Q: What does r²SCAN give for monolayer NbOClI in the NbOI$_{2}$ structure with alternating Cl and I bridges and metal–metal dimers across the Cl bridges (uniform switching path, fixed lattice constants) (remark: not checked against measurements)?
A: The barrier to ferroelectric switching is 22.00 meV per 8-atom cell.